Q: What does HSE12 give for NiAuIn₄ (101) (space group P4/mmm) (7.3 Å film) (remark: doubtful: it includes the strain energy of another functional's geometry)?
A: The surface energy is 0.8 J/m².

Q: What does PBEsol give for IrGaAl₄ (010) (space group I4₁/amd) (8.4 Å film)?
A: The surface energy is 1.5 J/m².

Q: What does PBEsol give for TiTaB₃ (001) (space group Cmcm) (7.7 Å film)?
A: The surface energy is 4.1 J/m².

Q: What does HSE06 give for Ga₃AlAs₃Sb (112̄0) (space group R3m) (4.1 Å film)?
A: The surface energy is 0.5 J/m².

Task: estimate the EAM (force field) result for Ti₄Mo₃ (001) (space group C2/m) (10.4 Å film).
Answer: surface energy 2.2 J/m²

Q: What does r2SCAN+D3(BJ)-ATM+SOC give for Nb₂VC₂ (001) (space group C2/m) (22.1 Å film)?
A: The surface energy is 3.0 J/m².

Task: estimate the PET-OMat-S (machine-learned potential) result for Cs₂GeBr₆ (110) (space group Fm3̄m) (15.1 Å film).
Answer: surface energy 0.1 J/m²

Task: estimate the PBEsol result for HfNi₇As₂ (100) (space group I4/mmm) (3.7 Å film).
Answer: surface energy 1.9 J/m²

Task: estimate the HSE06 result for ScNiGa₂ (010) (space group Cmcm) (9.5 Å film) (remark: doubtful: it includes the strain energy of another functional's geometry).
Answer: surface energy 1.5 J/m²

Q: What does MACE-MPA-0 (machine-learned potential) give for zircon-type scandium arsenate (110) (4.8 Å film)?
A: The surface energy is 0.7 J/m².

Q: What does PBEsol give for the (10-10) surface of HfPtGe (space group P-62m) (17.4 Å film)?
A: The surface energy is 2.3 J/m².

Q: What does EAM (force field) give for AuCu₂ (110) (space group I4/mmm) (8.6 Å film)?
A: The surface energy is 1.3 J/m².

Q: What does r2SCAN give for Ta₃NbMo₂ (110) (space group P4/mmm) (9.1 Å film)?
A: The surface energy is 2.7 J/m².

Task: estimate the HISS result for Na₂ZnPH (100) (space group P2₁/m) (6.0 Å film) (remark: doubtful: it includes the strain energy of another functional's geometry).
Answer: surface energy 0.3 J/m²

Task: estimate the PET-OMAD-S (machine-learned potential) result for MnP-type RhSb (001) (6.3 Å film).
Answer: surface energy 1.0 J/m²

Q: What does optB88-vdW give for MgLaSn (100) (space group P4/nmm) (4.6 Å film)?
A: The surface energy is 1.0 J/m².